r2SCAN gives ordered Zr0.5Ti0.5Si [Pmmm, no. 47] (4 GPa) (remark: doubtful: the k-mesh, or the interpolation on it, may be too coarse) an electronic density of states near the Fermi level (within about 0.2 eV) of 0.441 states/eV per atom and an avg. Fermi velocity v_F of 5.394 10⁵ m/s. MACE-MPA-0 (machine-learned potential) gives Nb2TiN3 [Immm, no. 71] (remark: without LO-TO splitting) an ω_max(Γ) of 505 cm^-1.